HSE run on monoclinic Al2SrSiS6(131) surface in C2/c, S termination above Sr, from the bulk band edges finished: electron affinity = 3.56 eV
r2SCAN+U run on tetragonal spinel TiMn2O4(110) surface, half a layer of Mn termination above O, from the bulk band edges finished: electron affinity = 2.77 eV
HSE run on orthorhombic Au2O3(111) surface in Fdd2, O termination above Au, from the bulk band edges finished: electron affinity = 5.35 eV
r²SCAN run on orthorhombic V2Ti2GaSe8(011) surface in Imm2, Ga termination above Se, from the bulk band edges finished: electron affinity = 5.47 eV
r2SCAN+rVV10 run on Mg2Ga2S5 in P-3m1, (0001) surface, ending in S over Ga, from the bulk band edges finished: electron affinity = 3.97 eV
HSE run on rhombohedral Mn3Na2Cl8(11-23) surface in R-3m, 0.5 Cl (out of 2 Cl) termination above half a layer of Mn, 1.5 Cl (out of 2 Cl) and Cl, from the bulk band edges finished: electron affinity = 2.65 eV
r²SCAN run on tetragonal SnGe2Si(101) surface in I-42d, Ge termination above Sn, from the bulk band edges finished: electron affinity = 3.75 eV
r²SCAN run on cubic Sr3NF3(210) surface in Pm-3m, Sr2NF termination above SrF2, from the bulk band edges finished: electron affinity = 0.81 eV
r²SCAN run on monoclinic Gd2O3(010) surface, Gd2O3 termination above Gd2O3, from the bulk band edges finished: electron affinity = 0.73 eV; vs experimental value: Gd2O3 (Ia-3): electron affinity 2.5 eV
r2SCAN+U run on orthorhombic SrFe3P3O12(010) surface in Imma, half a layer of O termination above half a layer of SrPO2, half a layer of O and FeO2, from the bulk band edges finished: electron affinity = 5.26 eV
r2SCAN+U run on monoclinic CoZnSr3O6(100) surface in C2/c, O termination above SrZn, from the bulk band edges finished: electron affinity = 3.61 eV
HSE run on trigonal MgCaSrBaSi2O8(11-20) surface in P3m1, 2 O termination above BaSrCaMgSi2O4, from the bulk band edges finished: electron affinity = 0.46 eV
r2SCAN+rVV10 run on orthorhombic OsBr4(010) surface in Pbca, Br termination above Br and Os, from the bulk band edges finished: electron affinity = 5.98 eV
HSE run on triclinic Mg2B2O5(10-1) surface in P-1, O termination above Mg, from the bulk band edges finished: electron affinity = 0.28 eV
HSE run on triclinic Ba2UO10P2(111) surface in P-1, 2 O termination above 4 O, from the bulk band edges finished: electron affinity = 3.77 eV
HSE run on rhombohedral RuNiF6(0001) surface in R-3, half a layer of Ni termination above 3 F, from the bulk band edges finished: electron affinity = 7.45 eV
r²SCAN run on cubic SiC2N4(100) surface in Pn-3m, half a layer of Si termination above 2 N, from the bulk band edges finished: electron affinity = 2.89 eV
r2SCAN+rVV10 run on monoclinic CdCu2GeTeSe3(110) surface in Cm, half a layer of Cd termination above Se, from the bulk band edges finished: electron affinity = 4.89 eV
r2SCAN+U run on α-FeNaO2(10-17) surface in R-3m, half a layer of Na termination above O, from the bulk band edges finished: electron affinity = 2.10 eV
r2SCAN+rVV10 run on Ag2CdSnTe3S in Cm, (11-1) surface, ending in Ag over Te, from the bulk band edges finished: electron affinity = 5.22 eV
r2SCAN+rVV10 run on orthorhombic Ga2InCl7(001) surface in Pna21, Cl termination above Cl, from the bulk band edges finished: electron affinity = 3.63 eV
HSE run on monoclinic C12H8MnN4S2(001) surface in C2/c, S termination above C and H, from the bulk band edges finished: electron affinity = 3.91 eV
r2SCAN+rVV10 run on NaGa(NH2)4 in P21/c, (010) surface, ending in 2 H (out of N6H4) over N (out of NaGaNH2), 2 H, H, NaGaH2 (out of NaGaNH2), H, N6H2 (out of N6H4), H and NaGaNH2, from the bulk band edges finished: electron affinity = 2.34 eV
HSE run on monoclinic VB2O4(100) surface in C2/c, B termination above O, from the bulk band edges finished: electron affinity = 0.50 eV
HSE run on monoclinic YO2H(100) surface, H termination above 2 O, from the bulk band edges finished: electron affinity = 0.23 eV
HSE run on Sr5Cu2O8 in I4/mmm, (100) surface, ending in Sr2O2 over Sr2O2, from the bulk band edges finished: electron affinity = 2.35 eV
r²SCAN run on trigonal Ru2BaO6(0001) surface in P-31m, half a layer of Ba termination above 3 O, from the bulk band edges finished: electron affinity = 2.18 eV
r2SCAN+rVV10 run on tetragonal Mg2BaSb2(103) surface in I4/mmm, Mg termination above Sb, from the bulk band edges finished: electron affinity = 3.13 eV
HSE run on rhombohedral IrSrBa3O6(11-20) surface in R-3c, 2 Ba termination above 2 O, from the bulk band edges finished: electron affinity = 1.36 eV
r²SCAN run on BaSn(AsO4)2 in C2/m, (100) surface, ending in O over O, from the bulk band edges finished: electron affinity = 5.37 eV
HSE run on tetragonal Cd3SiO5(001) surface in P4/nmm, half a layer of Cd termination above O, from the bulk band edges finished: electron affinity = 2.99 eV
r²SCAN run on α-SrCN2(100) surface, N termination above C, from the bulk band edges finished: electron affinity = 0.98 eV